DFT results

| crystal | symmetry | case | functional | remark | γ_surf [J m⁻²] |
|---|---|---|---|---|---|
| RhSn | P213 | (100) surface | DFT-r2SCAN | - | 1.10 |
| Mg4PdGa | F-43m | (311) surface | DFT-r2SCAN | - | 0.98 |
| Sc5Pd2Bi | I4/mcm | (001) surface | DFT-r2SCAN | - | 0.96 |
| (013)-oriented SrAu₂P₄ surface | Fddd, #70 | - | DFT-r2SCAN | - | 0.59 |
| (210)-oriented Cd₃ZnO₄ surface | Pmn2₁, #31 | - | DFT-r2SCAN | - | 0.92 |
| Tl24SrHg7Br40 | I-4m2 | (112) surface | DFT-r2SCAN | perhaps lowered by a distortion | 0.12 |
| Ho2Cu2Zn | P4/mbm | (201) surface | DFT-r2SCAN | - | 1.13 |
| (111̄)-oriented Y₁₇Bi₆AlO₃₆ surface | P1, #1 | - | DFT-r2SCAN | - | 1.02 |